Calculated properties

RPBE//rev-vdW-DF2 gives the reaction Ti(CH3CH(CH3)O)2N* → Ti(CH3CH(CH3)O)N* + CH3CH(CH3)O* on N/Ti-terminated TiN(100) an Ea from the adsorbed reactant of 1.84 eV.
HSE06 ΔSCF on r²SCAN+rVV10 geometries predicts that an N atom (in C8H26N4Sn; bonded to 2 C and Sn) of reacted Sn(NMe2)4 (turned into C8H26N4Sn (with H2 from the slab, on Ge)) on Si₀.₅Ge₀.₅(100) with all dimers as OH–Si–Ge–H, alternating in orientation along the row (adsorbed at an areal density of 0.82/nm²) (remark: not checked against measurements; one random arrangement of the alloy; other products may be lower) has a N 1s XPS peak shift in binding energy, referenced to the N site bonded to 2 C and Sn in the gas-phase TDMASn precursor of -0.97 eV.
DD-r²SCAN gives C substituting for O in ferroelectric orthorhombic HfO₂ (4-fold Hf-coordinated O site, mean distance 2.18 Å, total magnetic moment 0 μB for q = +6 and 1 μB for q = +5, metastable configuration for q = +6) (remark: it has rearranged away from the named sites; one charge is never the lowest (negative U); an unsure charge correction; a lower structure may be missing; such values missed their lab check) an emission linewidth at 0 K for electron capture by the +6 charge state of 0.54 eV.
r2SCAN gives N substituting for O next to a La-site vacancy in A-La₂O₃ (charge +2, at a 4-fold site of O, C1 symmetry, local vibrational mode: the 2nd highest of 3, mainly a stretch of O-N) a fraction of the mode's kinetic energy localized on the defect's N atom of 0.63, a modal KE fraction (O neighbour, 1.27 Å from defect N) of 0.32, a modal KE fraction (O neighbour, 1.25 Å from defect N) of 0.05 and an inclination to the c axis of the motion of the nitrogen atom in the defect of 35 degrees.
HSE06 predicts that Ag on Si's site in α-quartz SiO2 (space group P3221) (net spin 1 μB at charge -2 and 0 μB at charge -3, in a metastable form at charge -3) (remark: an unsure charge correction; such values missed their lab check) has a relaxation energy in charge state -2, from the equilibrium geometry of charge state -3 of 1.76 eV and a relaxation energy in charge state -3, from the equilibrium geometry of charge state -2 of 1.47 eV.
rev-vdW-DF2 predicts that atomic F on the Si-terminated Mo3Si(110) surface (the most weakly bound atom of an adsorbed layer of 4.4 F atoms/nm² (3 per cell), with the others left on the surface, most stable site) has a magnitude of the largest host-atom displacement from all F in the simulation cell of 0.16 angstrom and a host deformation energy E_def (per cell, all F atoms combined) of 0.37 eV.
RPBE-D3//r²SCAN+rVV10 gives OH adsorbed on β-Si3N4(0001) with 6.0 Cl and 6.0 NH per nm² (coverage 0.67 per nm², intact) (remark: not checked against measurements; at best metastable, as a reacted form is lower in r2SCAN+rVV10) an adsorption energy E_ads (negative = exothermic) of -0.34 eV.
r²SCAN-D4/SMD//B3LYP-D4 predicts that the aqueous cleavage of the Si-O bond of SiF3-OZr(OH)3 (a cluster model of a silicate of Zr) by water (3 further explicit waters, in pure water, associative path) (remark: this method missed its lab check; in ωB97M-V/SMD it lies below a neighboring minimum, so is no barrier from that side; includes the metal's uptake of water; the metal may hold too few waters; forms with a further bridge, which can be much lower, were left out) has a relative Gibbs energy of TS4 (hydrogen transfer, 25 °C, separated reactants taken as zero) of -30.2 kJ mol⁻¹.
r²SCAN with a full core hole predicts that an O atom (neighbours Ga at 1.93 Å (which has 5 O), Ga at 1.96 Å (4 O), In at 2.10 Å (6 O), In at 2.28 Å (6 O); 3.58 Å from the defect) at an O vacancy (charge +2; the missing O was bonded to 3 Ga; nearest metals Ga at 1.6 Å, Ga at 2.4 Å, Ga at 3.1 Å, In at 3.3 Å and Ga at 3.6 Å) in amorphous In-Ga oxide (In:Ga = 1:5) (1 eV broadening, energy scale calibrated to ZnO's measured peak) (remark: not checked against measurements; a learned potential made the glass; includes a lasting rearrangement of the glass) has an O K-edge XAS peak cross-section (1st of 4 peaks) of 1.25 Mb, an oxygen K-edge photoabsorption cross section at peak 2 of 4 of 0.81 Mb, an O K-edge absorption cross section at the 3rd of 4 peaks of 0.69 Mb and a maximum cross-section of the 4th of 4 peaks in the O K-edge absorption spectrum of 0.44 Mb.
ωB97M-V/SMD//B3LYP-D4 predicts that the oxidative attack of H₂O₂ on the Al–N bond of the Al(OH)₂(H₂O)–NH₂ cluster model of AlN in water (3 extra explicit H2O, [etchant] = 1 M, multistep oxidation pathway) (remark: this method missed its lab check; probably too high, as this functional overestimates saddles with a long O-O bond; includes the metal's uptake of water; the metal may hold too few waters) has a TS2 free energy at 25 °C referenced to infinitely separated reactants (N-O bond making, Al-N and O-O bond breaking, H transfer) of 150.7 kJ mol⁻¹.
r²SCAN with a full core hole gives an O atom (neighbours Ga at 1.85 Å (which has 4 O), Zn at 2.07 Å (5 O), Zn at 2.12 Å (5 O), In at 2.18 Å (6 O)) in amorphous InGaZnO4 (defect-free, quenched sample 6, 1 eV broadening, energy scale calibrated to ZnO's measured peak) (remark: such values missed their lab check; a learned potential made the glass) an O K-edge XANES onset energy at σ = 0.25 Mb of 532.61 eV, a center of gravity of the O K-edge absorption from 528 to 548 eV of 538.43 eV, a location of the 1st of 3 maxima in the O K-edge absorption cross-section of 534.6 eV, an E_peak (O K-edge XAS, 2nd of 3 peaks) of 538.8 eV and an O K-edge XAS peak energy E_peak (3rd of 3) of 543.5 eV.
RPBE//rev-vdW-DF2 predicts that the reaction Rh(cod)(Cp)* + O* → Rh(cyclo[CCH2CH2CHCHCH2CH2CH])(Cp)* + OH* on Rh(211) precovered with 7.9 O per nm² (1.78 nm² cell, cod: 1,5-cyclooctadiene) (remark: the barrier may be too high, as the path starts above the reactants' lowest state; the surface itself rearranges; the layer rearranges into a higher form than its reference, and a lower one may exist; the clean surface's cell may differ in width) has a ΔEa,app (covered − clean), with gas-phase reference states of 3.52 eV.
r2SCAN predicts that an Au interstitial defect in cubic InAl₃P₄ (space group P4̄3m, #215) (ordered alloy) has a nearest-neighbor Au-P distance (charge state +1) of 2.29 angstrom, a nearest-neighbor Au-P distance (charge state 0) of 2.29 angstrom and a nearest-neighbor Au-P distance (charge state -1) of 2.30 angstrom.
r²SCAN with half a core hole predicts that an O atom (neighbours Ga at 1.80 Å (which has 4 O), In at 2.02 Å (6 O), In at 2.22 Å (7 O)) in amorphous oxide of In and Ga in the atomic ratio 1:2 (pristine, quenched model 7, 1 eV broadening, energies calibrated against the measured ZnO peak) (remark: not checked against measurements; a learned potential made the glass) has an O K-edge XAS peak cross-section (1st of 4 peaks) of 0.89 Mb, an oxygen K-edge photoabsorption cross section at peak 2 of 4 of 0.89 Mb, an O K-edge absorption cross section at the 3rd of 4 peaks of 0.77 Mb and a maximum cross-section of the 4th of 4 peaks in the O K-edge absorption spectrum of 0.44 Mb.
r2SCAN gives an In atom (bonded to 4 O and 1 H; to 5 O without the defect; 1.83 Å from the defect) at an O vacancy holding one H (charge +1; as H on metal; the missing O was bonded to 1 In and 3 Zn; nearest metals In at 1.8 Å, Zn at 2.1 Å, Zn at 2.3 Å, Zn at 3.1 Å and Zn at 3.3 Å) in amorphous oxide of In and Zn in the atomic ratio 1:1 (remark: such values missed their lab check, which had only other elements; a learned potential made the glass; includes a lasting rearrangement of the glass) a ¹¹⁵In NMR quadrupolar coupling parameter C_Q of 131 MHz and an asymmetry parameter η of the electric field gradient tensor of 0.76.
HISS predicts that a Ge dangling bond (Ge_3≡Ge•) with added H near the GeO₂/Ge(001) interface (at a depth of 0.8 Å in the Ge from interface 1) (remark: one site in one model; a lower structure may be missing; not checked against measurements) has a ΔE_rxn for passivation (ref. molecular H₂, EF at Ge midgap, neg. = exothermic) of -0.74 eV.